Q: What does HLE17 give for the neutral At vacancy (site 3 of 4) in CdAt3 (C2, No. 5) (32 atoms per supercell) (remark: doubtful)?
A: The calculated largest gap near EF is 0.847 eV.